{"formula": "gaseous ReMe3", "case": "name: trimethylrhenium", "xc": "B2GP-PLYP-D3(BJ)//ωB97X-D3(BJ)", "IP_vert [eV]": 6.56}
{"formula": "slab of Pca2_1 ZrO2(001) in contact on both sides with the Si face of short-circuited CoSi2(001) electrodes", "case": "8 cation planes thick, fluorite-type CoSi2 strained to fit the film, abrupt single-domain model, polarization counted from cubic fluorite, at the interface that the polarization points away from", "xc": "r²SCAN+rVV10", "remark": "not checked against measurements", "areal density of O(film)–Si(electrode) contacts [per nm²]": 7.5, "shortest O(film)–Si(electrode) distance [Å]": 1.67, "mean separation of film O and electrode Si atoms in contact across the interface [Å]": 1.67, "areal density of Zr(film)–Si(electrode) contacts [per nm²]": 18.8, "shortest Zr(film)–Si(electrode) distance [Å]": 3.21, "mean separation of film Zr and electrode Si atoms in contact across the interface [Å]": 3.31}
{"formula": "gas-phase dissociative electron attachment e⁻ + Ru(CO)3(CNMe) → Ru(CO)2(CNMe)⁻ + CO", "case": "CNMe: methyl isocyanide", "xc": "B2GP-PLYP-D3(BJ)//ωB97X-D3(BJ)", "remark": "not checked against measurements", "thermochemical onset at 0 K [eV]": 0.57}
{"formula": "interstitial O in amorphous InGaZnO4", "case": "at a site where it rests at charge 0 as a peroxide ion, with O bonded to Ga at 1.95 Å, In at 2.29 Å, and O bonded to Ga at 1.90 Å, Zn at 1.97 Å, Fermi level at the conduction band minimum, against ½O2", "xc": "DD-PBE0", "remark": "a learned potential made the glass; not checked against measurements, and a related check on crystals missed; a single hole may be bound too weakly; one site in one model", "ΔEf (charge -1) [eV]": 0.29}
{"formula": "amorphous In-Ga-Zn oxide (In:Ga:Zn = 4:2:3)", "case": "In atom (bonded to 5 O; to 6 O without the defect; 2.46 Å from the defect) at an O vacancy holding one H (charge +1; as H on metal; the missing O was bonded to 2 In and 2 Ga; nearest metals Ga at 1.8 Å, Ga at 2.1 Å, In at 2.5 Å, In at 2.5 Å and Zn at 3.2 Å)", "xc": "LAK on r²SCAN geometries", "remark": "such values missed their lab check, which had only other elements; a learned potential made the glass", "¹¹⁵In quadrupolar coupling constant C_Q [MHz]": -127}
{"formula": "Ru (0001), bare", "case": "reaction PhCOOH → C7H5O2* + H* (by C-H scission; PhCOOH = benzoic acid), 1.01 nm² cell, gas at 10 Pa", "xc": "transition-state theory on optB88-vdW//r²SCAN+rVV10", "remark": "r2SCAN+rVV10 missed its lab check on sticking probabilities; assumes that the H is carried off; with estimated vibrations", "log10 of the net rate per site in s⁻¹ at 150 °C, for this reaction in the absence of competing ones": 3.8, "log10 of the net rate per site in s⁻¹ at 250 °C, for this reaction in the absence of competing ones": 4.3, "log10 of the net rate per site in s⁻¹ at 350 °C, for this reaction in the absence of competing ones": 4.3, "log10 of the net rate per site in s⁻¹ at 450 °C, for this reaction in the absence of competing ones": 4.2}
{"formula": "the reaction CCHCHCHCHC* + O* → CCHCHCHCC* + OH* on Ir(111)", "xc": "harmonic transition-state theory on optB88-vdW//rev-vdW-DF2", "remark": "the same calculation in rev-vdW-DF2 missed its lab check on barriers", "log10 of the site-normalized forward rate constant in s⁻¹ at unit coverages, 200 °C": -3.7, "log10 of the site-normalized forward rate constant in s⁻¹ at unit coverages, 300 °C": -0.6, "log10 of the site-normalized forward rate constant in s⁻¹ at unit coverages, 400 °C": 1.6, "log10 of the reverse rate coefficient in s⁻¹ per surface site at 300 °C, for unit coverages of the reacting species": 3.3}
{"formula": "wurtzite AlN with Zr on 12.5% of the cation sites and compensating vacancies on 4.17% of the cation sites", "case": "stress-free, one quasi-random Al40Zr6N48 cell", "xc": "r²SCAN+rVV10", "mean Z*⊥(Al), perpendicular to c [e]": 2.60, "mean Z*33 of Al (3 ∥ c) [e]": 2.76, "mean Z*⊥(Zr), perpendicular to c [e]": 3.82, "mean Z*33 of Zr (3 ∥ c) [e]": 4.23, "mean Z*⊥(N), perpendicular to c [e]": -2.65, "mean Z*33 of N (3 ∥ c) [e]": -2.83}